Q: What does PET-OMat-S (machine-learned potential) give for Pd$_2$AuCuSn$_4$ in No. 164?
A: The incompressibility is 87 GPa.

Task: estimate the SevenNet-l3i5 (machine-learned potential) result for LaNiSnGe$_2$ in No. 107.
Answer: incompressibility 84 GPa